First-principles data

- 2H-WS2, phosphorus-for-tungsten substitution: DD-RSH-CAM (remark: a charge may not be stable; a further charge may be stable; this method missed its lab check) lowest stable charge -1 e
- polar orthorhombic ZrO2, argon in an interstitial position: DD-RSH-CAM (remark: the carriers may be the host's own; a lower state may be missing; a further charge may be stable; this method missed its lab check) lowest stable charge -2 e
- 3C-SiC (F-43m), Al on C's site: r²SCAN with HSE06 band edges (remark: a further charge may be stable; this method missed its lab check) lowest stable charge -1 e
- Al2MgO4 spinel, boron in an interstitial position: HSE06 (remark: a lower state may be missing; a charge may not be stable; this method missed its lab check) lowest stable charge -3 e
- α-Si3N4 (P31c), yttrium-for-silicon substitution, Wyckoff position 6c, coordinated by 4 N at an average distance of 1.74 Å: r²SCAN with HSE06 band edges (remark: this method missed its lab check) lowest stable charge -1 e
- rhombohedral LaAlO3 (R-3c), interstitial Ti: r²SCAN with HSE06 band edges (remark: a lower state may be missing; a further charge may be stable) lowest stable charge 0.00 e
- 2H-MoS2 (P6_3/mmc), aluminum-for-molybdenum substitution: r²SCAN+rVV10 with HSE06 band edges (remark: a charge may not be stable; a lower state may be missing; this method missed its lab check) lowest stable charge -3 e
- ordered Sc0.125Al0.875N (Cm), lanthanum-for-aluminum substitution, ordered compound, not a random alloy, Wyckoff site 2a, 4 × N at d_avg = 1.91 Å: HSE06 (remark: a charge may not be stable) lowest stable charge -1 e
- CuAu-I Ga0.5Al0.5As, cobalt-for-aluminum substitution, ordered alloy: r²SCAN with HSE06 band edges (remark: a further charge may be stable; this method missed its lab check) lowest stable charge -1 e
- zinc-blende InP (F-43m), interstitial Ta: DD-RSH-CAM (remark: a lower state may be missing; this method missed its lab check) lowest stable charge 0.00 e
- B-Nb2O5 (C2/c), tin-for-niobium substitution: DD-RSH-CAM (remark: this method missed its lab check) lowest stable charge -1 e
- CaF2 (Fm-3m), interstitial Ru: r²SCAN with HSE06 band edges (remark: a lower state may be missing; a charge may not be stable; a further charge may be stable) lowest stable charge -4 e
- zinc-blende BP (F-43m), Y on B's site: DD-RSH-CAM lowest stable charge 0.00 e
- zinc indium gallium oxide (ZnInGaO4) (R3m), platinum-for-zinc substitution: DD-RSH-CAM (remark: a further charge may be stable) lowest stable charge 0.00 e
- rutile SnO2 (P4_2/mnm), carbon in an interstitial position: r²SCAN with HSE06 band edges (remark: a further charge may be stable; a lower state may be missing) lowest stable charge 0.00 e
- tetragonal MgF2, tungsten-for-magnesium substitution: DD-RSH-CAM (remark: a further charge may be stable) lowest stable charge -2 e